DFT results

optB88-vdW//rev-vdW-DF2 predicts that *CH3CCH → *CH3CC + *H on NbSi2(10-12) (Si-terminated) (remark: not checked against measurements) has a reaction energy for separately adsorbed reactants and products of -0.14 eV.

RPBE//rev-vdW-DF2 predicts that the surface reaction CCH2CHC_ads → CCHCHC_ads + H_ads on single-crystal Ir(211) (remark: not checked against measurements) has a reaction energy for separately adsorbed reactants and products of -0.19 eV.

r²SCAN+rVV10//rev-vdW-DF2 predicts that the reaction CH3N(CH)CH3* + O* → CH3N(C)CH3* + OH* on W(110) (remark: not checked against measurements) has a reaction energy for separately adsorbed reactants and products of 0.71 eV.

rev-vdW-DF2 predicts that the reaction Me-amd* → CH3NC(CH3)NCH2* + H* on Ru(10-15) (Me-amd: N,N'-dimethylacetamidinate) (remark: not checked against measurements) has a reaction energy for separately adsorbed reactants and products of -0.16 eV.

HSE06-D3(BJ)//r²SCAN+rVV10 gives the etch step (*Ge)2(*GeH)GeH + H(g) → (*Ge)2GeH2 + *GeH• (H• breaking the Ge-Ge dimer bond) on hydrogen-passivated Ge(100)-2×1 surface with one hydrogen atom on each dimer atom (computational cell spanning 1.28 nm² in the surface plane) (remark: not checked against measurements) a ΔE_rxn from isolated reactants to product of -1.28 eV.

optB88-vdW//r²SCAN+rVV10 gives the reaction MoOF4 → MoF4* + O* on bare Mo(110) surface (cell footprint 1.12 nm²) (remark: not checked against measurements; a structure isn't fully relaxed) a ΔE_rxn (separated reactants → adsorbed products) of -4.41 eV.

rev-vdW-DF2//r²SCAN+rVV10 gives the reaction O-H* + Ru(EtCp)(dmpd) → O-Ru(EtCp)* + Hdmpd (Ru(EtCp)(dmpd) = (2,4-dimethylpentadienyl)(ethylcyclopentadienyl)ruthenium) on amorphous Ta2O5 with 4.7 OH per 100 Å² of surface (cell footprint 1.27 nm²) (remark: not checked against measurements; one patch of a glass that a learned potential made; the slab has a lower form) a ΔE_rxn (separated reactants → adsorbed products) of -0.73 eV, an overall reaction energy, separated reactants to separated products of 1.12 eV, an overall energy change from isolated reactants to isolated products (with annealing of the surface) of 0.26 eV and an energy cost of desorbing the volatile by-product of 1.85 eV.

r²SCAN+rVV10//rev-vdW-DF2 gives the conversion of adsorbed MoF6 and adsorbed SiH3 into adsorbed MoF5 and adsorbed SiH3F on Si-terminated Mo3Si(110) (remark: this method puts whole depositions too far uphill) a reaction energy for separately adsorbed reactants and products of -1.41 eV.

r²SCAN+rVV10 gives the reaction O-H* + Mo(cht)(CO)3 → O-Mo(CO)3(cht·H)* (Mo(cht)(CO)3 = tricarbonyl(cycloheptatriene)molybdenum) on OH- and NH-terminated β-Si3N4(0001) (6.0 OH/nm², 6.0 NH/nm²) (cell footprint 1.50 nm²) (remark: not checked against measurements; the slab has a lower form) a ΔE_rxn (separated reactants → adsorbed products) of -0.54 eV.

RPBE//rev-vdW-DF2 predicts that the decomposition step of surface-bound cyclic C(O)CCHCHCHCHCHCH to cyclic C(O)CCCHCHCHCHCH plus adsorbed H on Cu(111) (remark: not checked against measurements) has a reaction energy for separately adsorbed reactants and products of 0.60 eV.

optB88-vdW//rev-vdW-DF2 predicts that formation of TiF3* and H2* from TiHF3* and H* on Al-terminated γ-TiAl(110) (remark: this method puts whole depositions too far uphill) has a reaction energy for separately adsorbed reactants and products of 1.17 eV.

RPBE//rev-vdW-DF2 gives the dissociation of adsorbed HN(CH3)2 into adsorbed N(CH3)2 and H on the Ni/Si-terminated NiSi(111) surface (remark: not checked against measurements) a reaction energy for separately adsorbed reactants and products of -0.35 eV.